DFT results

formula & space group & functional & result \\
\hline
Mn2Te3 & P63/mcm & r²SCAN & spectral position of the reflectivity minimum 390 nm; reflectivity at the bottom of the spectral dip 30 % \\
ZnScSi & P63/mmc, no. 194 & r²SCAN & principal component of the electric field gradient at the zinc site 3.13 ×10²¹ V/m²; Zn-site field-gradient asymmetry parameter 0.00; magnitude of CQ(Zn) 9.22 MHz; max. NQR freq. (Zn) 2.77 MHz; principal component of the electric field gradient at the silicon site 0.03 ×10²¹ V/m² \\
Sc2Rh4Ga3 & C2/m & r²SCAN & Bader partial charge averaged over Sc sites 1.56 e; Bader partial charge averaged over Rh sites -0.94 e; Bader partial charge averaged over Ga sites 0.20 e \\
Bi3ScBa & Pbcm, no. 57 & r²SCAN+rVV10 & 5p orbital population per Ba atom (occupied states) 6.0; Ba 5p-band center vs. EF (occupied states) -13.72 eV; 3d orbital population per Sc atom (occupied states) 1.8; Sc 3d-band center vs. EF (occupied states) -1.65 eV; 6s orbital population per Bi atom (occupied states) 1.8; Bi 6s-band center vs. EF (occupied states) -10.57 eV \\
GaPt3Sr2Si4 & P-4m2, no. 115 & r²SCAN & unscreened Drude plasma energy 5.13 eV; unscreened plasma energy (minimum over polarisation directions) 3.22 eV; lowest plasmon energy ħω_pl 15.77 eV; plasmonic figure of merit −ε′/ε″ at 633 nm 0.51; fraction of incident sunlight absorbed by an opaque specimen 38 %; luminous transmittance of a 10 nm thick film 33 % \\
C5H4Br2S4 & P21/c, no. 14 & r²SCAN+rVV10 shifted to the HSE06 gap & static refractive index n(0) 2.06; electronic dielectric constant 4.23; real refractive index (589 nm) 2.18; long-wavelength Δn 0.388; birefringence at a wavelength of 589 nm 0.527; Abbe value 8.9 \\
HfSc4P5 & Immm, no. 71 & r²SCAN & mean atoms-in-molecules (AIM) basin volume for Sc 10.5 Å3; mean atoms-in-molecules (AIM) basin volume for Hf 13.3 Å3; mean atoms-in-molecules (AIM) basin volume for P 26.0 Å3 \\
Ir2YLaGe4 & Immm, no. 71 & r²SCAN & ρλ figure of merit along the worst transport axis 52.4 ×10⁻¹⁶ Ω m² \\
EuAl3AmO7 & Cmm2 & r²SCAN & calculated band gap 0.00 eV \\
C5H9NO2PbS & P21, no. 4 & r²SCAN+rVV10 & incompressibility 21 GPa \\
Se2O5 & P21/c, no. 14 & HSE06 & calculated band gap 4.68 eV \\
Y2ScPt2In3 & Amm2 & r²SCAN & imaginary part of the interband dielectric function at 0.5 eV 47; imaginary part of the interband dielectric function at 0.75 eV 35; imaginary part of the interband dielectric function at 1 eV 48; imaginary part of the interband dielectric function at 1.25 eV 37; imaginary part of the interband dielectric function at 1.5 eV 28; imaginary part of the interband dielectric function at 2 eV 18 \\
AlPtFeMn & F-43m, no. 216 & r²SCAN & Bader partial charge averaged over Mn sites 0.73 e; Bader partial charge averaged over Fe sites -0.21 e; Bader partial charge averaged over Pt sites -2.40 e; Bader partial charge averaged over Al sites 1.87 e \\
SnFeNb6 & Pm-3, no. 200 & r²SCAN & net magnetic moment μ 0.00 μB per atom \\
ReH2Cl6 & C2/c, no. 15 & r²SCAN+rVV10 & magnitude of CQ(H) 0.152 MHz; max. NQR freq. (H) 0.114 MHz \\
CuPd6Hf & P4/mmm, no. 123 & r²SCAN & formation enthalpy -0.48 eV atom⁻¹ \\